| Crystal | Space group | Case | Method | Remark | Result |
|---|---|---|---|---|---|
| stetindite (cerium(IV) silicate) | - | (110) surface plane, slab thickness = 9.9 Å | DFT-r2SCAN | - | E_surf 1.06 J m⁻² |
| ScHCl | R-3m | neutral Cl vacancy, 24-atom cell, from the pure elements | rVV10 | - | defect formation energy 4.36 eV |
| Ag₃FeF₇ | Cmmm, no. 65 | Br_F (2-fold site), 3.57% Br doping | DFT-r2SCAN | not the ground state | mean dopant–neighbour distance over the 2 closest atoms 2.526 Å; ΔV/V (per-atom volumes) 3.348 % |
| BiSbTe₃ | R3m, no. 160 | isolated sheet, layer number N = 1 | r2SCAN+D4 | doubtful | electron affinity χ 4.29 eV |
| InZn₂Y₂ | P4/mbm, no. 127 | Sc_Y, sublattice concentration 1/12 | DFT-HSE06 | - | DOS near EF (about ±0.4 eV) 0.536 states/eV per atom |
| Ni5GeSi | P4/mmm | - | MS-PBEl | - | DOS near EF (about ±0.4 eV) 0.480 states/eV per atom |
| TaNbMoP3 | P3m1 | N substituting for P (next to 3 Nb and 3 Ta), 1 in 12 | DFT-PBEsol | - | ΔE_sub 1.12 eV |
| InAl3B2As6 | P1 | Hg substituting for B (site 1 of 2), 1 in 4 | DFT-HSE06 | - | calculated widest band gap in the vicinity of the Fermi level 0.653 eV; calculated HOMO-LUMO gap 0.000 eV |